reaction of Si(CH3)4 with Si2H6 to form CH3Si(CH3)2SiH3 and SiH3CH3 in the gas phase | transition-state theory with Eckart tunneling on r2SCAN-D4//ωB97X-D3(BJ) (remark: not checked against measurements) | log10 rate constant (cm3 molecule-1 s-1, 100 °C, high-P limit): -62.5 | log10 rate constant (cm3 molecule-1 s-1, 200 °C, high-P limit): -52.4 | log10 rate constant (cm3 molecule-1 s-1, 300 °C, high-P limit): -45.7 | log10 rate constant (cm3 molecule-1 s-1, 400 °C, high-P limit): -41.1
gaseous SiH(CF3), name: hydrido(trifluoromethyl)silicon | ωB97M-V//ωB97X-D3(BJ) | change in cation energy upon geometry optimization from the neutral structure: -0.51 eV | ΔE_relax (anion, neutral geometry → anion geometry): -0.11 eV
reaction of adsorbed WCl5 with adsorbed AlH3Cl to form adsorbed WHCl5 and AlH2Cl on W(110) | RPBE//rev-vdW-DF2 (remark: the barrier may be far too high, as the path may not begin at the reactant's lowest pose; only an estimate, as no saddle converged) | Ea relative to separately adsorbed reactants: 2.17 eV
non-polar orthorhombic Hf0.5Zr0.5O2 (space group Pbcn) co-doped with 12.5 cat.% In and 12.5 cat.% Ta, relaxed lattice parameters and positions (zero stress), one Hf12Zr12In4Ta4O64 SQS, no configurational averaging | r2SCAN+rVV10 | effective number of nearest neighbors of Ta: 5.7 | mean bond length at Ta sites: 1.982 angstrom | effective number of nearest neighbors of O: 2.8 | mean bond length at O sites: 2.075 angstrom